Simulation summary

Calculations on a nanosheet of BN (+2.25% biaxial strain in its plane) with MS2 yield an energy relative to the unstrained structure of 29.08 meV/atom and an avg. in-plane σ2D (tension > 0) of 7.516 N/m.
With MACE-MPA-0 (machine-learned potential), we obtain for a nanosheet of Se2Sn (-1.5% biaxial strain in its plane) an energy relative to the unstrained structure of 4.545 meV/atom and an avg. in-plane σ2D (tension > 0) of -1.162 N/m.
Calculations on MgZn3O4 [Pm] (+2.25% shear strain between [001] and [100]) with DFT-PBEsol yield an energy relative to the unstrained structure of 0.714 meV/atom and a τ of 0.858 GPa.
Calculations on wurtzite InP [P63mc] (+2% biaxial strain in the (0001) plane, other dimensions held) with GFN1-xTB (tight binding) yield an energy relative to the unstrained structure of 9.833 meV/atom and an average in-plane stress (tensile positive) of 2.837 GPa.